First-principles data

the [Ir(C2O4)(H2O)4]⁺ cation in water (octahedral, singlet, ligand bound by 2 carboxyl O; ligand, in any protonation state: oxalate) was studied in B3LYP-D4/C-PCM with no outer waters, where its Ir–O(carboxyl) bond length equals 2.019 Å, its shortest Ir–O(water) distance equals 2.065 Å and its longest Ir–water bond distance equals 2.098 Å.